{"compound": "Zn2Cu2Pb3P4", "space_group": "P-3m1", "method": "OFR2", "remark": "doubtful: it includes the strain energy of another functional's geometry", "formation energy [eV per atom]": -0.10}